Simulation summary

Fm-3m Al(100) on C2/c Li3TaO4(001) was studied in r2SCAN+rVV10, where its shortest distance across equals 1.82 Å and its interface dipole equals 1.20 eV.

Within r2SCAN+rVV10 with HSE06 band edges, a film of R-3m Sr3V2O8(01-12) on Cmc21 Y3GaO6(110) is found to have a valence offset (film less substrate) of -0.589 eV and a conduction offset (film less substrate) of -0.791 eV.

Within r2SCAN+rVV10 with HSE06 band edges, a film of Fddd Sc2Se3(001) on Fm-3m CaTe(100) is found to have a valence offset (film less substrate) of -0.00699 eV and a conduction offset (film less substrate) of -0.782 eV.

I4/mmm Sr2ZnN2(001) on Pnma Sb2Se3(100) was studied in r2SCAN+rVV10 with HSE06 band edges, where its valence offset (film less substrate) equals 0.837 eV and its conduction offset (film less substrate) equals 1.12 eV.